Calculated properties

Q: What does DD-PBE0 give for interstitial H in non-crystalline InGaZnO4 (remark: a learned potential made the glass; not checked against measurements; only 19 of 64 sites gave a value; in r2SCAN it would probably ionise first at some sites; a larger cell would probably lower r2SCAN's barrier at most sites)?
A: The σ_sites of the minimum single-hop barrier for H moving from a metal to a hydroxyl, q = -1 is 0.40 eV.